{"formula": "HoFe3Cu2", "sg": "P6/mmm, #191", "xc": "PBEsol+SOC", "net magnetic moment μ [Bohr magnetons per atom]": 1.6}